First-principles data

We ran DFT (r2SCAN) on the Cu8Ti (100) surface (I4/mmm, #139) (7.7 Å slab) and found that its E_surf is 1.72 J m-2. When a phosphorus-on-selenium substitution in Bi2Pt3Se2 (I213, #199) (1/8 substitution) is calculated with DFT (PBEsol), the energy of substitution is 0.07 eV. We ran optB86b-vdW on the (11-20) surface of Pb3SSe2 (P-3m1) (8.5 Å film) (remark: doubtful: it includes the strain energy of another functional's geometry) and found that its E_surf is 0.50 J m-2. We ran r²SCAN+SOC on the Ir3V (0001) surface (P63/mmc, #194) (6.5 Å slab) and found that its E_surf is 2.76 J m-2. When a neutral boron interstitial defect in Sn2Te3 (R-3m, #166) (35 atoms per supercell) is calculated with r²SCAN+rVV10, the largest displacement of a host atom is 0.267 Å. When the Cu2HfP2 (0001) surface (P-3m1, #164) (12.1 Å slab) is calculated with hybrid DFT (HSE06), the E_vac − EF is 4.33 eV. When a neutral magnesium vacancy in Ca2MgNi2 (P4/mbm, #127) (30-atom supercell, referenced to the pure elements) is calculated with DFT (r2SCAN), the energy of formation is 1.18 eV. We ran DFT (r2SCAN) on the Al2CuNi3 (110) surface (P4/mmm, #123) (4.1 Å slab) and found that its density of states within about 0.2 eV of the Fermi energy is 0.504 states/eV per atom. When a silver-on-copper substitution in Cu2MgMnS4 (I-42m, #121) (1/8 substitution) is calculated with DFT (PBEsol), the length of lattice vector a is 5.350 Å, the unit-cell parameter c is 10.46 Å, the ⟨dNN⟩ (dopant site, 4-fold coordination) is 2.447 Å and the change in average atomic volume is 1.656 %. We ran PBEsol+DMFT on a substitutional tantalum dopant in palladium (Fm-3m, #225) (6.25% Ta doping) and found that its largest paramagnetic-state d-shell local moment at long times is 0.066 μ_B and its largest instantaneous d-electron local moment is 0.705 μ_B. When F6TaTl (Fm-3m, #225) is calculated with TM, the computed maximum gap around the Fermi energy is 4.960 eV and the computed E_gap (HOMO-LUMO) is 4.960 eV. We ran TM on the Rh4TiZr3 (110) surface (P4/mmm, #123) (11.0 Å slab) and found that its density of states within about 0.2 eV of the Fermi energy is 0.893 states/eV per atom.